{"formula": "Ti3Pt3Ge2C", "sg": "I-4m2", "xc": "WC", "heat of formation [eV/atom]": -0.39}
{"formula": "B6P5N", "sg": "P-62m", "xc": "r2SCAN+rVV10", "heat of formation [eV/atom]": -0.12}
{"formula": "Y2SnN2", "sg": "I4/mmm", "xc": "r2SCAN", "heat of formation [eV/atom]": -1.37}
{"formula": "Cs3ClBr2", "sg": "P-3m1", "xc": "rSCAN", "heat of formation [eV/atom]": -2.10}
{"formula": "KMg2GaO4", "sg": "I-42m", "xc": "optPBE-vdW", "heat of formation [eV/atom]": -2.35}
{"formula": "MgCd4Se2Te3", "sg": "I-4m2", "xc": "r2SCAN", "heat of formation [eV/atom]": -0.77}
{"formula": "BaPd2Ge", "sg": "R-3m", "xc": "optB88-vdW", "heat of formation [eV/atom]": -0.59}
{"formula": "IrPdO4", "sg": "Cmmm", "xc": "r2SCAN", "heat of formation [eV/atom]": -0.71}
{"formula": "Pd3Ag2AuO6", "sg": "P2/m", "xc": "SevenNet-0 (machine-learned potential)", "heat of formation [eV/atom]": -0.29}
{"formula": "zinc silicon phosphide", "sg": "Cm", "xc": "PET-OMAD-S+D3(BJ) (machine-learned potential)", "heat of formation [eV/atom]": -0.25, "observed": "ZnSiP2 (I-42d): formation enthalpy = -123.9 kJ/mol"}
{"formula": "HfWSSe3", "sg": "P3m1", "xc": "HSE06", "remark": "doubtful: it includes the strain energy of another functional's geometry", "heat of formation [eV/atom]": -0.96}
{"formula": "In4AlAs3Sb2", "sg": "Imm2", "xc": "r2SCAN+SOC", "remark": "doubtful: it includes the strain energy of another functional's geometry", "heat of formation [eV/atom]": -0.33}
{"formula": "Ir3PtSn8", "sg": "Pm-3m", "xc": "LDA", "remark": "doubtful: it includes the strain energy of another functional's geometry", "heat of formation [eV/atom]": -0.36}
{"formula": "magnesium orthovanadate", "sg": "R-3m", "xc": "PBEsol", "heat of formation [eV/atom]": -2.63}
{"formula": "NaAgCdSiO4", "sg": "I-4", "xc": "SevenNet-l3i5 (machine-learned potential)", "heat of formation [eV/atom]": -1.66}
{"formula": "AlB2-type calcium disilicide", "sg": "P6/mmm", "xc": "PET-OMat-S (machine-learned potential)", "heat of formation [eV/atom]": -0.32, "observed": "CaSi2 (C12, R-3m): formation enthalpy = -151 kJ/mol (298 K)"}
{"formula": "AgBiSF2", "sg": "Cmcm", "xc": "r2SCAN", "heat of formation [eV/atom]": -1.47}
{"formula": "Ti6Ga2O", "sg": "P-3m1", "xc": "LDA", "heat of formation [eV/atom]": -1.05}
{"formula": "Mg5Cu", "sg": "P-62m", "xc": "vdW-DF3-opt1", "heat of formation [eV/atom]": 0.02}
{"formula": "potassium silicide", "sg": "P3m1", "xc": "r2SCAN+D4", "heat of formation [eV/atom]": 0.06}
{"formula": "Pd2AuSn2", "sg": "P-3m1", "xc": "PET-OMat-S (machine-learned potential)", "heat of formation [eV/atom]": -0.39}
{"formula": "BaLaCoO4", "sg": "I4mm", "xc": "HSE06", "remark": "doubtful: it relaxed to a cell whose proportions differ from the given one's by over 8%", "heat of formation [eV/atom]": -2.47}
{"formula": "HfZr2SnC4", "sg": "P3m1", "xc": "PBEsol", "heat of formation [eV/atom]": 0.01}
{"formula": "AgLaCuGa2", "sg": "I-4m2", "xc": "r2SCAN", "heat of formation [eV/atom]": -0.44}